DFT results

unfunctionalized Cu2O(111), ordered monolayer of the thiol C4H10S (R-SH → RS* + H*, R = butyl, H* on a surface anion), molecular coverage 4.84 nm⁻², 3 per periodic cell; rev-vdW-DF2 (remark: a non-stoichiometric surface may be more stable; the molecules pull a cation off the surface, and may etch it); number of gauche defects in the chains 0 per cell; mean molecule–substrate bond count 2 per molecule; average adsorbate–substrate bond length d(S–Cu) 2.17 Å
gaseous InCl2(NH3), name: amminedichloroindium; ωB97X-D3(BJ); indium–chlorine distance (centre to ligand) 2.376 Å; In-N internuclear distance 2.352 Å; Cl–In–Cl angle 114 deg; Cl–In–N valence angle 90 deg
clean Cu(111), HfCl4 adsorbed on a full inhibitor layer of diethyl sulfide (bound by Et2S → C4H9S* + ½ H2; 2.7 per nm²), less one molecule per cell,, 10 Pa gas pressure, 1.48 nm² cell; transition-state theory on optB88-vdW//r2SCAN+rVV10 (remark: not checked against measurements; with estimated vibrations); log10 θ_mol,eq (fractional, non-reactive) at 250 °C -1.5
gas-phase reaction Ba(allyl)2 → Ba(allyl) + allyl; a collision-limit estimate on CCSD(T)//PBE0-D3(BJ) (remark: not checked against measurements; the program warned about an electronic state); common logarithm of an upper bound on the high-pressure-limit rate constant in s⁻¹ at 200 °C -6.9; common logarithm of an upper bound on the high-pressure-limit rate constant in s⁻¹ at 300 °C -2.4; common logarithm of an upper bound on the high-pressure-limit rate constant in s⁻¹ at 400 °C 0.7